Calculated properties

Q: What does GGA-PBEsol give for the band of the antisymmetric C-H stretch of CH3 bonded to Si (6 modes per cell) at the reacting site before the step O-SiMe3* + ZrCl4 → O-ZrCl3* + SiMe3Cl (earlier: SiMe3(NMe2) binds at O-H and loses NMe2 as HNMe2) on α-cristobalite SiO₂(101) with a single-silanol density of 4.9 nm⁻² (1.6 nm² supercell)?
A: The mean bond distance of the stretching bonds is 1.104 Å.